DFT results

HISS predicts that CaPdBi₂O₆ [R3] has a theoretical smallest direct gap of 3.145 eV.
DFT-HSE06 gives RbKCl₂ [Fm3̄m] a theoretical smallest direct gap of 6.332 eV.